Calculated properties

an SnS-type monolayer of SnSiSeTe (Si and Te above, Sn and Se below) (relaxed from a polar start) was studied in HSE06 on r2SCAN+rVV10 geometries (remark: not checked against measurements; another form is lower than the polar one), where its 2D in-plane polarization P_in equals 386 pC/m, its electrostatic potential offset of the upper vacuum from the lower vacuum equals -0.656 V and its effective charge per metal atom averaged over the polar displacement equals 5.7 e.